formula	space group	system	method	remark	energy of substitution [eV]
TaN	P-62m	Ir substituting for Ta (6-fold site), 1 in 18	DFT-PBEsol	-	5.04
arsenic tritelluride	P-1, triclinic	S_As, 1 of 14 replaced	HSE06+D3(BJ)	doubtful: it includes the strain energy of another functional's geometry	0.84
Ga7P2Sb5	Cm, monoclinic	Zn_Ga (site 1 of 7), 1 of 21 replaced	SOGGA11	-	0.38
gamma2-Al8Mn5	R3m, rhombohedral	Re_Mn (next to 6 Al and 6 Mn), 1 of 10 replaced	DFT-PBEsol	doubtful	0.20
Zr3HfC4	R-3m, rhombohedral	P_C (next to 6 Zr), 1 of 16 replaced	DFT-r2SCAN	-	0.17
Sn5Ge2Si5	Pm, monoclinic	Ga_Sn (next to 1 Ge and 3 Sn), 1 of 10 replaced	PET-OMat-S (machine-learned potential)	-	-0.31
GeSiC	I-4m2, tetragonal	Ga_Si, 1 of 10 replaced	DFT-PBEsol	-	-0.61
SnGe4Si	Pm, monoclinic	In_Sn (next to 3 Ge and 1 Si), 1 of 4 replaced	rev-vdW-DF2	doubtful: it includes the strain energy of another functional's geometry	0.28